DFT results

An O atom (bonded to 1 Ga and 2 Zn at 1.82 to 1.93 Å) in In-Ga-Zn oxide (amorphous, 1:3:6 metal atomic ratio) (defect-free, melt-quenched sample 6) was studied in DFT-r2SCAN (remark: such values missed their lab check; a learned potential made the glass), where its quadrupole coupling C_Q of ¹⁷O equals 4.88 MHz and its field-gradient asymmetry η equals 0.24. Within HSE06 on r2SCAN geometries, an O atom (bonded to 2 Ga and 2 Zn; 2.93 Å from the defect) at interstitial H (charge +1; as a hydroxyl; nearest metals Zn at 2.5 Å, Ga at 2.5 Å, Ga at 2.6 Å, Zn at 2.6 Å and Ga at 2.7 Å) in In-Ga-Zn oxide (amorphous, 1:4:1 metal atomic ratio) (remark: such values missed their lab check; a learned potential made the glass) is found to have a quadrupole coupling C_Q of ¹⁷O of 3.40 MHz.